{"formula": "α-cristobalite SiO2(101) with 4.9 single silanols per nm²", "case": "reaction O-H* + B2H6 → O-B2H5* + H2 (first ligand exchange), 1.63 nm² cell", "xc": "RPBE//r2SCAN+rVV10", "remark": "not checked against measurements", "binding energy before reaction (negative if bound) [eV]": 0.12, "reaction energy from separated reactants to separated products, best site found [eV]": -0.53}